DFT results

We ran HSE on N on O's site next to a vacancy of Ga in beta-Ga2O3 in C2/m (on the Ga site with 4 O neighbours at a mean 1.84 Å and the O site with 3 Ga neighbours at a mean 1.87 Å, net spin 1 μB at charge -1 and 0 μB at charge -2, in a metastable form at charge -2) (remark: one charge is never the lowest (negative U); such energies were too low in their lab check) and found that its E$_{abs}$ for electron photoemission to the conduction band from q = -2 (vertical) is 2.08 eV. We ran HSE on N on O's site in monoclinic ZrO2 in P21/c (on the O site with 3 Zr neighbours at a mean 2.09 Å, net spin 0 μB at charge +3 and 1 μB at charge +2, in a metastable form at charge +3) (remark: one charge is never the lowest (negative U); a lower electronic state was found; the host also self-traps holes; such energies were too low in their lab check) and found that its optical ionization energy (vertical) for hole detrapping from charge +3 is 2.14 eV. We ran HISS on a defect pair of a vacancy on the O sublattice and interstitial H in monoclinic HfO$_2$ (on the O site with 3 Hf neighbours at a mean 2.08 Å, net spin 0 μB at charge +1 and 1 μB at charge 0) (remark: one charge is never the lowest (negative U); such values missed their lab check) and found that its E$_{abs}$ for electron photoemission to the conduction band from q = 0 (vertical) is 1.58 eV. We ran DD-r2SCAN on La-site Ti in hexagonal La$_2$O$_3$ (net spin 1 μB at charge 0 and 0 μB at charge -1, in a metastable form at charge 0) (remark: the spin is unsure; a lower electronic state was found; such values missed their lab check) and found that its E$_{abs}$ for electron photoemission to the conduction band from q = -1 (vertical) is 2.08 eV. We ran HISS on Ti-site Al in anatase TiO$_2$ in I4$_1$/amd (net spin 2 μB at charge +1 and 1 μB at charge 0) (remark: the same atoms are lower as another defect; the host also self-traps holes; such values missed their lab check) and found that its optical ionization energy (vertical) for hole detrapping from charge +1 is 2.83 eV. We ran DD-r2SCAN on a defect pair of Si-site Hf and a vacancy on the N sublattice in beta-Si$_3$N$_4$ (on the N site with 3 Si neighbours at a mean 1.74 Å, net spin 1 μB at charge -2 and 0 μB at charge -3) (remark: such values missed their lab check) and found that its E$_{abs}$ for electron photoemission to the conduction band from q = -3 (vertical) is 1.93 eV, its E$_{em}$^vert (h⁺ capture, initial q = -3) is 5.02 eV and its optical ionization energy (vertical) for hole detrapping from charge -2 is 6.90 eV. We ran HISS on a defect pair of Si-site Al and interstitial H in α-quartz SiO$_2$ in P3$_2$21 (net spin 0 μB at charge 0 and 1 μB at charge -1) (remark: one charge is never the lowest (negative U); such values missed their lab check) and found that its E$_{abs}$ for electron photoemission to the conduction band from q = -1 (vertical) is 7.23 eV and its E$_{em}$^vert (h⁺ capture, initial q = -1) is 1.75 eV.